First-principles data

We ran PBEsol on ordered CuSe0.5S0.5(101) surface in I-42d and found that its surface energy is 0.47 J/m^2.
When Cr2B9P13(01-11) surface in P3m1 (spin-restricted) is calculated with r2SCAN (remark: may be polar), the surface energy is 2.18 J/m^2.